Simulation summary

compound, symmetry, system, method, result
Mg5Se4S, Immm, temperature: 300, Boltzmann equation in the hybrid HSE06, "mean lattice thermal conductivity at 300 K by the Boltzmann equation in HSE06 5.17 W/(m K); lattice thermal conductivity in its worst direction at 300 K by the Boltzmann equation in HSE06 4.72 W/(m K); ratio of the best direction's lattice thermal conductivity to the worst's at 300 K by the Boltzmann equation in HSE06 1.22; mean width of the phonons, as a share of their frequency, at 300 K by the Boltzmann equation in HSE06 3.70 %; share of the lattice thermal conductivity that is tunnelling between modes at 300 K by the Boltzmann equation in HSE06 7.10 %"
Ca7Bi3O2, I4/mmm, -, r²SCAN+rVV10, bulk modulus 49 GPa
Y6As5(10-1) slab, C2/m, -, PBEsol, surface energy 0.79 J/m2
wurtzite-stannite Cu2ZnGeS4, -, -, r²SCAN+rVV10, volume 18.3 Å³/atom
BiZrO4, P-1, -, r²SCAN, electronic permittivity by r2SCAN 5.70
Rb2LiAlF6, Fm-3m, -, a fit to the RPA's screening (on r²SCAN's bands), inverse range of the screening 1.49 Å⁻¹
Ca2ScNbO6, P21/c, -, r²SCANh, theoretical least direct gap 4.72 eV; theoretical band gap with spin-orbit coupling 4.70 eV; density 4.30 g/cm³; energy above competing phases -26 meV/atom
Ag2MgSiSe4, Pc, -, HSE06, theoretical band gap 2.32 eV